Computed values

PET-OMat-S (machine-learned potential) run on hexagonal Y3Ni2AuIn3 (10-10) (P-62m), 13.0 Å film finished: surface formation energy = 1.16 J/m²
r²SCAN+rVV10 run on orthorhombic PbVO3Cl (001) (Pnma), 3.6 Å film finished: surface formation energy = 0.42 J/m²